Calculated properties

With RPBE, we obtain for the (112̄0) Nd3 P2 Te1 surface [P3̄m1, trigonal] (slab: large) an adsorption energy of H by RPBE of -0.535 eV.

With the study of adsorption in HSE06+D4 (starting from r2SCAN+rVV10's structures), we obtain for the (100) Ag2 Hg1 S2 Si1 Te2 surface [C2, monoclinic] an adsorption energy of CO by HSE06+D4 of -0.26 eV.

With r2SCAN+U, we obtain for La7 Mo7 O30 [R3̄, rhombohedral] a volume of 13.2 Å³/atom.

Calculations on the (010) beta-zinc molybdate surface with r2SCAN+U+rVV10 yield an ionization energy of 7.38 eV.

With r2SCAN meta-GGA, we obtain for Ba3 Mn2 O9 Ru1 [R3̄m, rhombohedral] a net moment of 0.00 μB/atom.

Calculations on Cu1 O2 Pt1 [Pmna, orthorhombic] with r2SCAN meta-GGA yield a calculated band gap of 0.75 eV.

With r2SCAN meta-GGA, we obtain for Cl5 La1 Sr1 [C2/c, monoclinic] a net moment of 0.00 μB/atom.

With r2SCAN meta-GGA, we obtain for the (010) surface of LiCuCO3 [Ibca] (remark: may be polar) a surface energy of 0.70 J/m2.

With the study of doping limits (r2SCAN, against HSE06's band edges), we obtain for Ruddlesden-Popper Ba2SnO4 [I4/mmm] a n-type doping limit below the conduction-band bottom of 0.04 eV and a p-type doping limit above the valence-band top of 0.82 eV.

Calculations on F7 Ga1 Li4 [F4̄3m, cubic] with r2SCAN+rVV10 yield a volume of 11.4 Å³/atom.

Calculations on the (120) surface of MgCdSeS [Pca21] with r2SCAN meta-GGA yield a surface energy of 0.45 J/m2.

With r2SCAN meta-GGA, we obtain for the (010) surface of Sc4Sb3Se [Cmmm] (remark: on the Sc2SbSe side of (010), next to Sc) a barrier to splitting gaseous H2 in r2SCAN of 1.045 eV, a barrier to splitting adsorbed H2 in r2SCAN of 1.22 eV, a transition-state energy for splitting H2 in r2SCAN of 1.04 eV and an energy of H2's fragments side by side in r2SCAN of 0.67 eV.

Calculations on cerium carbodiimide [C2/m, monoclinic] with r2SCAN meta-GGA yield a density of 4.16 g/cm³ and a cohesive energy of 6.26 eV/atom.

Calculations on Ba2 F1 In1 O3 [P4/nmm, tetragonal] with the study of doping limits (r2SCAN, against HSE06's band edges) yield a n-type doping limit below the conduction-band bottom of 1.19 eV and a p-type doping limit above the valence-band top of 0.49 eV.

Calculations on Co8 Ga39 Sc8 [I4/mmm, tetragonal] (NM calculation) with r2SCAN meta-GGA yield a calculated band gap of 0.00 eV.

Calculations on Mg3TeO6 [R-3] with DD-r2SCANH with spin-orbit coupling yield a calculated band gap of 6.96 eV.